1. decomposition of adsorbed CHCCHCCH to adsorbed CHCCH and adsorbed CHC on the Mo(110) surface: r2SCAN+rVV10//rev-vdW-DF2 (remark: not checked against measurements) reaction energy for separately adsorbed reactants and products -0.46 eV
2. CH3C(a) → CH2C(a) + H(a) on the Si-terminated (110) face of Mo5Si3: optB88-vdW//rev-vdW-DF2 (remark: not checked against measurements) reaction energy for separately adsorbed reactants and products 0.05 eV